Computed values

[r²SCAN+rVV10] L12 FePt3 in Pm-3m, arsenic on the platinum site (As_Pt), 1 out of 24 (remark: not the ground state): density of states within about 0.4 eV of the Fermi energy = 0.783 states/eV per atom, spin polarisation in the vicinity of the Fermi level = -45.33 %, net magnetic moment of the simulation cell (spin only) = 37.6 μB, maximum local spin moment = 3.608 μB
[PBEsol] Zr6B2CS3 in P-1, neutral missing sulfur atom (V_S) (site 1 of 2), 36-atom cell, μ_i = μ_i(pure element): formation enthalpy = 3.60 eV
[TPSS] Be16PO15 in Cm: calculated widest band gap in the vicinity of the Fermi level = 3.904 eV, calculated HOMO-LUMO gap = 0.746 eV
[r2SCAN] Cu2BSe3 in Cmc21, (100) surface, 5.5 Å film: nearest-neighbor distance averaged over all atoms = 2.139 Å, film thickness t from the outermost nuclear positions = 3.571 Å, minimum interatomic distance = 2.038 Å